DFT results

formula & space group & case & functional & lowest optical-branch frequency at the BZ center (negative for an imaginary mode) [1/cm] \\
\hline
Pt$_3$Pd & I4/mmm & +1.5% equibiaxial strain in (001) & r2SCAN meta-GGA & 108.3 \\